DFT results

compound & symmetry & method & volume per atom [Å3/atom] \\
\hline
PbCdPF & P4/nmm & optB88-vdW & 20.8 \\